An O atom (bonded to 1 In and 2 Ga; 3.57 Å from the defect) at an O vacancy holding one H (charge -1; as H on metal; the missing O was bonded to 3 In and 1 Ga; nearest metals In at 2.2 Å, In at 2.2 Å, Ga at 2.6 Å, In at 2.9 Å and In at 3.0 Å) in amorphous indium gallium zinc oxide with an atomic ratio of In:Ga:Zn = 4:1:1 was studied in LAK on r2SCAN geometries (remark: such values missed their lab check; a learned potential made the glass; metals trap two of the electrons, and in HSE06 such forms are almost never as stable as charge +1; includes a lasting rearrangement of the glass), where its C_Q (e²qQ/h) of ¹⁷O equals 4.90 MHz.